* Ca<sub>2</sub>Y<sub>4</sub>Au<sub>4</sub>ZnAgIn<sub>6</sub> (Imm2): r2SCAN+rVV10 (remark: doubtful: it includes the strain energy of another functional's geometry) formation enthalpy -0.74 eV atom⁻¹
* CdAuF<sub>5</sub> (P-1): DFT (PBEsol) lowest Γ-point phonon frequency excluding acoustic modes (imaginary reported as negative) 56.20 cm-1, average high-frequency dielectric constant 2.777, polarization-averaged long-wavelength refractive index 1.667
* WMoO6, sheet, -0.8% biaxial strain in its plane: LDA+SOC calculated E<sub>g</sub> (direct) 2.264 eV
* C<sub>4</sub>H<sub>12</sub>Br<sub>4</sub>FeAs (F-43m), at 3 GPa: DFT-LDA total magnetic moment per atom 0.23 μB/atom
* BaTi<sub>2</sub>AlO<sub>6</sub> (Cm), uniaxial [001] strain of -2%: hybrid DFT (HSE06) largest local spin magnetic moment μ<sub>spin</sub> 0.875 μ_B
* ZrSiC<sub>2</sub> (P3m1), (0001) plane strained biaxially by +1.5%: revTPSS calculated E<sub>g</sub> (direct) 0.504 eV
* C28H18N2O2 (P21/c): r2SCAN+D3(BJ) lowest Γ-point phonon frequency excluding acoustic modes (imaginary reported as negative) 23.71 cm-1
* BaBiAlS4 (C2/m): DFT (r2SCAN) formation enthalpy -1.27 eV atom⁻¹
* Mn2Fe5Ga (I4/mmm): DFT (PBEsol) polycrystalline transverse sound velocity 2.955 km/s, θ<sub>D</sub>^el 444.6 K
* Ti<sub>4</sub>FeAl<sub>2</sub>O (P-3m1): SevenNet-l3i5 (machine-learned potential) lowest Γ-point phonon frequency excluding acoustic modes (imaginary reported as negative) 48.75 cm-1
* LaZnHfAs3 (P21/m), +1.2% uniaxial strain along [001]: DFT (PBEsol) density of states within about 0.4 eV of the Fermi energy 0.149 states/eV per atom, ΔE vs. the undeformed cell 0.853 meV per atom, uniaxial stress (tension positive) 1.046 GPa
* LaCoAuGa2 (P4/nmm): rVV10 (remark: without LO-TO splitting) maximum zone-center phonon frequency (no LO-TO splitting) 238 cm-1